Simulation summary

We ran r²SCAN on dilute-limit F incorporation in Nb3N [Pnma, No. 62] and found that its heat of solution of F on N's site is -1.61 eV, its heat of solution of F on N's site at saturation is 2.63 eV and its change of volume by one atom of F on N's site is 2.8 Å³. When Ca7SnGe16O40 [C2] is calculated with HSE, the magnetic moment is 0.00 μB/atom. We ran r²SCAN on Pd3KO4 [Pm-3n, No. 223] and found that its volume is 12.1 Å³/atom. When calcium ferrite-type V2NaO4 is calculated with r²SCAN, the shear modulus is 87 GPa and the Young's modulus is 223 GPa. We ran r²SCAN on AlGaLa [I41md, No. 109] and found that its mean energy of a set of vacancies is 2.09 eV. When the (001) facet of kusachiite (CuBi2O4) is calculated with RPBE (remark: on (001), next to Cu and O), the barrier to splitting gaseous H2 in RPBE is 0.958 eV, the transition-state energy for splitting H2 in RPBE is 0.96 eV and the energy of H2's fragments side by side in RPBE is 0.43 eV. We ran r²SCAN on HfNbC [Pnma] and found that its bulk modulus is 194 GPa. When the (100) CdBa2Te3 surface [Pnma, No. 62] is calculated with r²SCAN+rVV10, the surface energy is 0.56 J/m2. When dolomite-type BaTi(BO3)2 [R-3] is calculated with HSE, the calculated least direct gap is 4.23 eV. When Cs3IO5 [P4/nmm, No. 129] is calculated with r²SCAN, the calculated band gap is 2.27 eV. When the (112) CuSrF4 surface [I4/mcm, No. 140] is calculated with r²SCAN+U+rVV10, the surface energy is 0.70 J/m2. When BaGeO3 [P212121] is calculated with G₀W₀@r²SCAN, the calculated band gap by G0W0 is 6.46 eV. When Cd2Sn2Sb3As [C2] is calculated with r²SCAN, the shear modulus is 21 GPa and the Young's modulus is 55 GPa. When Ag5MgSr [I-4m2, No. 119] is calculated with revTPSS, the volume is 20.1 Å³/atom. We ran r²SCAN on Rh2Mn4As3 [Amm2, No. 38] and found that its magnetic moment is 0.95 μB/atom. We ran a hydrogen-like model (on r²SCAN's band mass) on the S_Si defect in CdSiN2 [Pna21, No. 33] (remark: a hydrogen-like estimate) and found that its defect's deepest level by HSE06, from the nearer band edge is 0.16 eV. We ran r²SCAN on the S_i defect in ε-FeSi-type NiSi and found that its volume that one added S atom takes up is 53.9 Å³ and its change of the cell's net moment with one S atom added is 0.00 μB. When IrCa4O6 [R-3c, No. 167] is calculated with HSE (remark: the magnetic order is undecided), the magnetic moment is 0.09 μB/atom. We ran DD-RSH-CAM on karrooite (Ti2MgO5) and found that its calculated band gap is 5.93 eV. Experimentally, it has a band gap of 3.4 eV (pseudobrookite). We ran r²SCAN on AsSeS [C2/m] and found that its volume is 23.7 Å³/atom. We ran the study of doping limits (r²SCAN+rVV10, against HSE06's band edges) on Bi2GeTe4 [R3m, No. 160] and found that its n-type doping limit below the conduction-band bottom is 0.61 eV and its p-type doping limit above the valence-band top is 0.06 eV. We ran band alignment in G0W0 (on r²SCAN's bands) on the (10-10) CdMg4Te5 surface [P3m1, No. 156] and found that its ionisation energy by G0W0 is 6.78 eV, its electron affinity by G0W0 is 3.78 eV, its margin for making hydrogen at pH 7 by G0W0 is 0.24 eV, its margin for making oxygen at pH 7 by G0W0 is 1.53 eV and its limiting margin for splitting neutral water by G0W0 at the most stable face is 0.24 eV. When the (11-23) surface of Mg9Ge5 [P63/m] is calculated with r²SCAN (remark: on (11−23), C next to Mg, H to Ge and Mg), the barrier to splitting adsorbed CH4 in r2SCAN is 1.34 eV, the barrier to splitting gaseous CH4 in r2SCAN is 1.252 eV and the transition-state energy for splitting CH4 in r2SCAN is 1.25 eV. We ran the study of a defect (r²SCAN+rVV10, against HSE06's band edges) on the Ti_Ga defect in GaCuTeSe [I212121, No. 24] and found that its defect's formation energy in mid-gap, under the growth that favours it is 1.22 eV. When InAsTe3 [P21/c] is calculated with HSE, the calculated least direct gap is 1.03 eV and the calculated band gap with spin-orbit coupling is 0.59 eV. When TaIr3Al2 [P4/mmm] is calculated with r²SCAN, the formation energy is -0.96 eV/atom. When the (110) Ta4InBi3O16 surface [P2, No. 3] is calculated with r²SCAN (remark: perhaps lowered by a distortion), the surface energy is 0.91 J/m2. We ran r²SCAN on Ga2Co5Mn [P4/mmm, No. 123] and found that its shear modulus is 95 GPa and its Young's modulus is 243 GPa. We ran r²SCAN+rVV10 on RuSb7Te16F48 [P1] and found that its volume is 18.4 Å³/atom. When Mg4Te3Se [Pmm2, No. 25] is calculated with the study of doping limits (r²SCAN+rVV10, against HSE06's band edges), the n-type doping limit below the conduction-band bottom is -0.40 eV, the p-type doping limit above the valence-band top is 0.23 eV and the lower doping limit is -0.40 eV. When the (170) Ga2NiY surface [Cmcm, No. 63] (NM calculation) is calculated with r²SCAN, the work function is 3.27 eV. When Ta2BaO6 [Pbam, No. 55] is calculated with HSE, the calculated least direct gap is 5.11 eV, the density is 7.92 g/cm³ and the energy above competing phases is 7 meV/atom. Experiment gives Ta2BaO6 (hexagonal, P6/mmm) a density of 7.65 g/cm³ (experimental density). Experiment gives Ta2BaO6 (tetragonal, P4/mbm) a band gap of 3.8 eV.